{"formula": "beta-SiC", "case": "Sb_C, N_defect = 1e20 cm^-3, charge state +1, free-carrier scattering omitted", "xc": "r²SCAN + T-matrix and Boltzmann transport", "remark": "this method missed its lab check on dopants that give free carriers; the defect's scattering is probably a little low; may not be converged in the phonon mesh", "phonon thermal conductivity kph at 300 K for a Casimir length of 20 nm [W m⁻¹ K⁻¹]": 28.4, "phonon thermal conductivity kph at 300 K for a Casimir length of 100 nm [W m⁻¹ K⁻¹]": 59.2, "phonon thermal conductivity kph at 300 K for a Casimir length of 1000 nm [W m⁻¹ K⁻¹]": 91.5}
{"formula": "wurtzite BeO", "sg": "P63mc", "case": "H_i, -1 charge state, 1 × 10²⁰ defects per cm³, excluding scattering by free carriers, isotropic average", "xc": "PBEsol (partly with r²SCAN force constants) + T-matrix and Boltzmann transport", "remark": "the same calculation in r2SCAN missed its lab check on dopants that give free carriers; the defect's scattering is probably a little low", "phonon thermal conductivity kph at 300 K for a Casimir length of 20 nm [W m⁻¹ K⁻¹]": 44.2, "phonon thermal conductivity kph at 300 K for a Casimir length of 100 nm [W m⁻¹ K⁻¹]": 96.6, "phonon thermal conductivity kph at 300 K for a Casimir length of 1000 nm [W m⁻¹ K⁻¹]": 162}
{"formula": "ZnInGaO4 (zinc indium gallium oxide)", "sg": "R3m", "case": "Ca_In, modeled as ordered, q = -1 defects at 1E20/cm³, no phonon scattering by electrons or holes", "xc": "HSE06 (partly with r²SCAN force constants) + T-matrix and Boltzmann transport", "remark": "the same calculation in r2SCAN missed its lab check on dopants that give free carriers; the defect's scattering is probably a little low; the real, disordered material conducts heat much less well", "κ_lat perpendicular to c at 300 K [W m⁻¹ K⁻¹]": 26.1, "κph(300 K) along c [W m⁻¹ K⁻¹]": 18.7}
{"formula": "zinc-blende AlP", "sg": "F-43m", "case": "In on Al's site, neutral, 1e20 defects/cm³", "xc": "PBEsol (partly with r²SCAN force constants) + T-matrix and Boltzmann transport", "remark": "the same calculation in r2SCAN missed its lab check", "lattice thermal conductivity κL at 300 K in the mass-only approximation for defect scattering [W m⁻¹ K⁻¹]": 40.1, "lattice thermal conductivity at 300 K with defect scattering from force-constant changes only [W m⁻¹ K⁻¹]": 75.4}
{"formula": "diamond cubic Si", "sg": "Fd-3m", "case": "interstitial C, neutral", "xc": "PBEsol (partly with r²SCAN force constants) + T-matrix and Boltzmann transport", "remark": "the same calculation in r2SCAN missed its lab check; rough, as its electronic state depends on the k-points; rough, as it relaxed to another structure than r2SCAN's; that move may be an artifact of one k-point; rough, as its distortion may be an artifact of one k-point", "300 K lattice thermal conductivity at a defect density of 1E17 cm-3 [W m⁻¹ K⁻¹]": 130, "lattice thermal conductivity (LTC) with 1 × 10^18 defects/cm^3 at T = 300 K [W m⁻¹ K⁻¹]": 124, "phonon contribution to the thermal conductivity at 300 K with 1 × 10¹⁹ defects per cm³ [W m⁻¹ K⁻¹]": 96.0, "κph (T = 300 K, N_def = 1 × 10²⁰ cm⁻³) [W m⁻¹ K⁻¹]": 48.2}
{"formula": "zinc-blende GaP", "case": "Sb_Ga, N_defect = 1e20 cm^-3, charge state +2, free-carrier scattering omitted", "xc": "HSE06 (partly with r²SCAN force constants) + T-matrix and Boltzmann transport", "remark": "the same calculation in r2SCAN missed its lab check on dopants that give free carriers", "lattice thermal conductivity κL at 300 K in the mass-only approximation for defect scattering [W m⁻¹ K⁻¹]": 60.6}
{"formula": "zinc-blende InP", "sg": "F-43m", "case": "Au_In, neutral charge state, spin magnetic moment 2 μB", "xc": "HSE06 (partly with r²SCAN force constants) + T-matrix and Boltzmann transport", "remark": "the same calculation in r2SCAN missed its lab check; leaves out scattering by the defect's spin or reorientation; from a small supercell, whose images affect the defect strongly", "300 K lattice thermal conductivity at a defect density of 1E17 cm-3 [W m⁻¹ K⁻¹]": 70.2, "lattice thermal conductivity (LTC) with 1 × 10^18 defects/cm^3 at T = 300 K [W m⁻¹ K⁻¹]": 61.5, "phonon contribution to the thermal conductivity at 300 K with 1 × 10¹⁹ defects per cm³ [W m⁻¹ K⁻¹]": 35.9, "κph (T = 300 K, N_def = 1 × 10²⁰ cm⁻³) [W m⁻¹ K⁻¹]": 12.0}
{"formula": "wurtzite AlN", "case": "C_Al, defect charge -1, C in a relaxed off-site position, scattering by free carriers excluded, 1e20 defects per cm³, mean over crystal directions", "xc": "HSE06 (partly with r²SCAN force constants) + T-matrix and Boltzmann transport", "remark": "the same calculation in r2SCAN missed its lab check on dopants that give free carriers", "lattice thermal conductivity κL at 300 K in the mass-only approximation for defect scattering [W m⁻¹ K⁻¹]": 297}
{"formula": "α-Al2O3", "sg": "R-3c", "case": "Co on Al's site, charge -1, 3 unpaired electrons, no free-carrier scattering, 1e20 defects/cm³, averaged over directions", "xc": "HSE06 (partly with r²SCAN force constants) + T-matrix and Boltzmann transport", "remark": "the same calculation in r2SCAN missed its lab check on dopants that give free carriers; leaves out scattering by the defect's spin or reorientation", "lattice thermal conductivity κL at 300 K in the mass-only approximation for defect scattering [W m⁻¹ K⁻¹]": 34.1}
{"formula": "C", "sg": "Fd-3m", "case": "Ru on C's site, neutral, 1e20 defects/cm³", "xc": "PBEsol (partly with r²SCAN force constants) + T-matrix and Boltzmann transport", "remark": "the same calculation in r2SCAN missed its lab check; from a small supercell, whose images affect the defect strongly", "lattice thermal conductivity κL at 300 K in the mass-only approximation for defect scattering [W m⁻¹ K⁻¹]": 548, "lattice thermal conductivity at 300 K with defect scattering from force-constant changes only [W m⁻¹ K⁻¹]": 993}
{"formula": "zinc-blende AlAs", "case": "P_As, uncharged", "xc": "r²SCAN + T-matrix and Boltzmann transport", "remark": "this method missed its lab check", "300 K lattice thermal conductivity at a defect density of 1E17 cm-3 [W m⁻¹ K⁻¹]": 100, "lattice thermal conductivity (LTC) with 1 × 10^18 defects/cm^3 at T = 300 K [W m⁻¹ K⁻¹]": 99.6, "phonon contribution to the thermal conductivity at 300 K with 1 × 10¹⁹ defects per cm³ [W m⁻¹ K⁻¹]": 92.5, "κph (T = 300 K, N_def = 1 × 10²⁰ cm⁻³) [W m⁻¹ K⁻¹]": 64.0, "phonon thermal conductivity at 300 K and a defect density of 1 × 10²¹ cm⁻³ [W m⁻¹ K⁻¹]": 28.2}
{"formula": "zinc-blende GaAs", "sg": "F-43m", "case": "W on Ga's site, charge +1, 2 unpaired electrons, no free-carrier scattering, 1e20 defects/cm³", "xc": "HSE06 (partly with r²SCAN force constants) + T-matrix and Boltzmann transport", "remark": "the same calculation in r2SCAN missed its lab check on dopants that give free carriers; the defect's scattering is probably a little low; leaves out scattering by the defect's spin or reorientation", "lattice thermal conductivity at 300 K with defect scattering from force-constant changes only [W m⁻¹ K⁻¹]": 35.6}